When one impact of a neutral 6.8 eV Xe atom on clean Pt(111) (θi = 45° from the normal, impact parameters b1 = 1.72 Å and b2 = 1.99 Å (both top-layer Pt), Ts = 0 K, at F_max on the projectile) is calculated with DFT (r2SCAN) (remark: not checked against measurements; one trajectory, not a mean), the potential energy (relative to the slab at rest and the projectile far away) is 2.13 eV.

We ran RPBE on r2SCAN geometries on one impact of a neutral 15 eV Ar atom on clean W(110) (incident along the normal, aimed at a point 0.1 Å from the middle of the widest gap between the top atoms, on a line that passes 1.57 Å from W at the top and 1.73 Å from W at the top, slab at 0 K, at the moment of the greatest force on the projectile) (remark: not checked against measurements; one trajectory, not a mean) and found that its potential energy (relative to the slab at rest and the projectile far away) is 13.13 eV.